First-principles data

## Sr2SnSb2 [P4/mbm], (100) surface, 4.1 Å film
MS-B86bl results
remark: doubtful: it includes the strain energy of another functional's geometry
surface energy: 0.5 J/m2